Simulation summary

When the aqueous conversion of [Mn(HO2)(OH)(H2O)4] (octahedral, sextet, ligand bound by 1 O, protonated at O) to [Mn(H2O2)(OH)2(H2O)3] (octahedral, sextet, ligand bound by 1 OH, protonated at O and coordinated O) (balanced by liquid water; ligand, in any protonation state: peroxide) is calculated with r²SCAN-D4/SMD//B3LYP-D4 with no outer waters (remark: not checked against measurements), the ΔG⦵ at 25 °C is -3.1 kJ mol⁻¹.
When an adlayer of MoCp on Mo/Si-terminated tetragonal MoSi2(110) (1.25 nm² cell) is calculated with rev-vdW-DF2 (remark: not checked against measurements; the surface itself rearranges), the average formation energy per adsorbed species at 3.2 per square nanometre, referred to solid molybdenum and the gases CH4 and H2 is 4.76 eV.
We ran r2SCAN on an O atom (bonded to 2 Ga and 1 Zn; 2.61 Å from the defect) at interstitial H (charge -1; as a hydroxyl; nearest metals Zn at 2.3 Å, Zn at 2.4 Å, Ga at 2.5 Å, Ga at 2.6 Å and In at 2.6 Å) in amorphous In-Ga-Zn oxide (In:Ga:Zn = 3:1:1) (remark: not checked against measurements; a learned potential made the glass; it may ionize in a larger cell; metals trap two of the electrons, and in HSE06 such forms are almost never as stable as charge +1; without the cell's charged background, about 0.2 eV higher per unit of positive charge; with the core hole its sign may differ) and found that its O 1s binding energy shift without final-state effects, relative to the O average in the defect-free film is 0.05 eV and its initial-state chemical shift of the O 1s XPS binding energy from the same atom's defect-free value is -0.24 eV.
When Si on C's site next to interstitial O in 4H-SiC (P63mc) (4H polytype, charge 0, C1 symmetry, local vibrational mode: the 3rd highest of 3 found about its light atoms, an asymmetric Si-Si-Si stretch, in a phonon gap) is calculated with r2SCAN (remark: the structure changed as it relaxed), the kinetic energy distribution (KED) fraction for the Si atom in the defect is 0.32, the fraction of the mode's kinetic energy on one Si atom 2.11 Å from the defect Si atom is 0.14, the fraction of the mode's kinetic energy on one Si atom 2.14 Å from the defect Si atom is 0.13, the kinetic energy distribution (KED) fraction for the O atom in the defect is 0.10, the kinetic energy fraction of the mode localized on a Si neighbor at 1.58 Å from the defect O is 0.09 and the angle between the c axis and the displacement of the defect Si atom is 66 degrees.
When cluster of 5 Co atoms on Ru(0001) (unreacted with the surface) is calculated with r²SCAN+rVV10 (remark: this method missed its lab check), the energy of the heaped or upright form less the flat-lying form is 1.23 eV.
We ran HSE06 on r²SCAN geometries on an In atom (bonded to 6 O at 2.09 to 2.48 Å) in amorphous In-Ga oxide (In:Ga = 3:1) (defect-free, quenched sample 4) (remark: such values missed their lab check, which had only other elements; a learned potential made the glass; the sign means little, as η is near 1) and found that its ¹¹⁵In NQCC (C_Q) is 294 MHz.
When a Zn atom (bonded to 4 O at 1.89 to 2.10 Å) in amorphous InGaZnO4 with a low mass density of 4.75 g cm⁻³ (defect-free, quenched sample 5) is calculated with r2SCAN (remark: such values missed their lab check; a learned potential made the glass), the C_Q (e²qQ/h) of ⁶⁷Zn is -26.1 MHz and the electric field gradient asymmetry parameter is 0.87.
We ran transition-state theory on r²SCAN+rVV10 (no better than guessing on published processes) on the initial uptake of dicarbonyl(methylcyclopentadienyl)(nitrosyl)molybdenum with no inhibitor on bare Mo(110) versus hydroxylated monoclinic ZrO2(-111), with 4.5 bridging OH per nm² (precursor at 10 Pa) (remark: this method missed its lab check on sticking probabilities; first steps on ideal surfaces, not a film's selectivity; this approach missed its lab check on selectivity; uptake on Mo(110) may be too high) and found that its log10 uptake rate on Mo(110) minus log10 uptake rate on ZrO2 at 150 °C is 5.4, its log10 uptake rate on Mo(110) minus log10 uptake rate on ZrO2 at 250 °C is 5.4 and its log10 uptake rate on Mo(110) minus log10 uptake rate on ZrO2 at 350 °C is 5.5.
When bis(ethylcyclopentadienyl)ruthenium adsorbed on a full inhibitor layer of butyltrihydroxysilane (bound by Si(nBu)(OH)3 → SiC4H11O3* + H*; 2.8 per nm²), less one molecule per cell, on methylated a-SiO2 slab modeling SiOCH, bearing 2.8 Si-CH3 groups and 1.4 OH groups per nm² (1.45 nm² cell) is calculated with r²SCAN+rVV10 (remark: one patch of a glass that a learned potential made; the slab may have a lower form), the minimum C(molecule)–H(surface) distance is 2.57 angstrom, the precursor Ru height relative to the top of the undisturbed layer (highest heavy atom) is -0.5 angstrom and the net Bader charge of the adsorbed molecule is 0.02 e.
When Zn/Hf co-substituted wurtzite AlN with cation-site fractions of 16.7% Zn and 16.7% Hf ((0001) film at +3% biaxial strain, one quasi-random Al32Zn8Hf8N48 cell, single domain) is calculated with r2SCAN (remark: the same calculation in r2SCAN+rVV10 missed its lab check), the effective piezoelectric coefficient d33,f of a clamped film along the film normal is 14.84 pm/V.
We ran r2SCAN on O-deficient site (V_O) with added H close to the a-HfO2/a-InGaZnO4 interface (2.4 Å into the amorphous InGaZnO4 from interface 1) (remark: one site in one model; includes a wider rearrangement of the stack; a lower structure may be missing; the passivant doesn't stay bonded at the defect; its depth differs with its charge; not checked against measurements) and found that its energy to release H to an interstitial site 5.8 Å into amorphous InGaZnO4, Fermi level at the VBM of amorphous InGaZnO4 is 0.01 eV, its binding energy (positive if bound) relative to interstitial H 5.8 Å into the amorphous InGaZnO4, Fermi level at mid-gap of amorphous InGaZnO4 is 0.01 eV and its binding energy (positive if bound) relative to interstitial H 5.8 Å into the amorphous InGaZnO4, Fermi level at the CBM of amorphous InGaZnO4 is 0.01 eV.
We ran r²SCAN+rVV10 on the reaction SiH2* → Si* + H2(g) (elimination from an adsorbed fragment; the group's H leaves with one of its own H atoms) bridging the two atoms of one dimer (Ge and Ge) on (001)-(2×1) surface of Si with a Ge surface layer one atom thick, clean away from the reaction site (2.36 nm² cell) and found that its transition-state interatomic distance of the H–H bond made in the reaction is 0.99 angstrom, its transition-state interatomic distance of the Si–H bond broken in the reaction, smaller of two values is 1.64 angstrom, its TS bond length of the longer of the two Si–H bonds that are cleaved is 1.71 angstrom and its minimum possible magnitude of the imaginary frequency at the saddle point is 498 cm^-1.
We ran LAK on r²SCAN geometries on a Zn atom (bonded to 4 O at 1.96 to 2.03 Å) (the lower in coupling of 2 such) in amorphous ternary oxide containing gallium and zinc in a mole ratio of 1 to 5 (defect-free, quenched sample 1) (remark: such values missed their lab check; a learned potential made the glass) and found that its C_Q (e²qQ/h) of ⁶⁷Zn is -17.6 MHz.
When the elementary step SiHI2* → SiI2* + H* at the Co/Si-terminated (100) surface of CoSi is calculated with rev-vdW-DF2, the breaking Si-H bond distance at the TS is 2.20 angstrom, the transition-state imaginary-mode wavenumber with immobile slab atoms, sign dropped is 216 cm^-1, the total net Bader charge of the adsorbed species in the TS geometry is -0.05 e and the zero-point energy contribution to the forward activation barrier is -0.03 eV.
When rutile TiO2 with 4 Hf for Ti in 8 formula units (one quasi-random cell, stress-free, space group Cm) is calculated with PBEsol (remark: not checked against measurements), the lowest non-acoustic phonon frequency at the gamma point (24-atom cell, LO-TO splitting omitted) is 58 cm^-1 and the ω_max(Γ) (optical modes, 24-atom cell, no LO-TO splitting) is 808 cm^-1.
We ran r²SCAN on HSE06 geometries on Ru at an interstitial site (Ru_i) in diamond cubic Si (charge 0, spin 1, about Td symmetry, nucleus: Si with 4 Si at 2.33 to 2.39 Å and 1 Ru at 2.44 Å, 2.44 Å from the atom with the most spin, mean of 4 alike) and found that its Voronoi spin population of the atom is 0.129 electrons.